DFT results

r²SCAN+rVV10 gives Ir substituting for Ru in RuTlF6 (R-3) (1 in 4) a total spin moment per cell of 11 μB and a highest spin magnetic moment among all atomic sites of 1.815 μB.